First-principles data

Formula  Symmetry  System  Theory  Remark  Result
AlInAsN  Pmm2  (001) in-plane biaxial strain of +1.5%, no out-of-plane cell relaxation  PET-OMAD-S (machine-learned potential)  doubtful: it relaxed to a cell whose proportions differ from the given one's by over 8%  strain energy 5.103 meV atom⁻¹; average in-plane stress (σ_xx + σ_yy)/2 (tensile > 0) 2.901 GPa
AlInSc2N4  R3m  +1.5% equibiaxial strain in (0001)  PET-MAD-S 1.6 (machine-learned potential)  -  strain energy 7.514 meV atom⁻¹; average in-plane stress (σ_xx + σ_yy)/2 (tensile > 0) 7.243 GPa
TiSiC2  P3m1  +2.4% equibiaxial strain in (0001)  PET-OMAD-S (machine-learned potential)  -  strain energy 11.10 meV atom⁻¹; average in-plane stress (σ_xx + σ_yy)/2 (tensile > 0) 5.944 GPa
ScGeSbTe4  Cmme  +1.6% equibiaxial strain in (001)  DFT-r2SCAN  -  strain energy 3.705 meV atom⁻¹; average in-plane stress (σ_xx + σ_yy)/2 (tensile > 0) 1.266 GPa
Hf2PbSrO6  Pmm2  +3% equibiaxial strain in (001)  MACE-MPA-0 (machine-learned potential)  -  strain energy 23.11 meV atom⁻¹; average in-plane stress (σ_xx + σ_yy)/2 (tensile > 0) 8.246 GPa
BaSrTi2O6 (BST50)  Imm2  +3.6% equibiaxial strain in (010)  MACE-MPA-0 (machine-learned potential)  -  strain energy 13.12 meV atom⁻¹; average in-plane stress (σ_xx + σ_yy)/2 (tensile > 0) 3.808 GPa
YLaGeI2  R3m  +2% equibiaxial strain in (0001)  PET-OMAD-S+D3(BJ) (machine-learned potential)  -  strain energy 4.388 meV atom⁻¹; average in-plane stress (σ_xx + σ_yy)/2 (tensile > 0) 1.075 GPa
SnPbAs2  R3m  +1.6% equibiaxial strain in (0001)  SevenNet-l3i5+D3(BJ) (machine-learned potential)  -  strain energy 3.522 meV atom⁻¹; average in-plane stress (σ_xx + σ_yy)/2 (tensile > 0) 1.032 GPa
MnLi2F4  Cmmm  -2% equibiaxial strain in (001)  MACE-MPA-0 (machine-learned potential)  -  strain energy 3.033 meV atom⁻¹; average in-plane stress (σ_xx + σ_yy)/2 (tensile > 0) -2.002 GPa
β-Ge3N4  P63/m  +3% biaxial strain in the (0001) plane, other dimensions held  DFT-PBE  -  strain energy 28.51 meV atom⁻¹; average in-plane stress (σ_xx + σ_yy)/2 (tensile > 0) 11.22 GPa
Al4PAs3  Pmm2  +1% equibiaxial strain in (001)  GFN1-xTB (tight binding)  -  strain energy 1.101 meV atom⁻¹; average in-plane stress (σ_xx + σ_yy)/2 (tensile > 0) 0.805 GPa
Cs2SnI6 (cesium tin(IV) iodide)  Fm-3m  ε_[001] = +1%, uniaxial  PET-OMAD-S+D3(BJ) (machine-learned potential)  -  strain energy 0.208 meV atom⁻¹; stress along the uniaxial loading direction (positive for tension) 0.169 GPa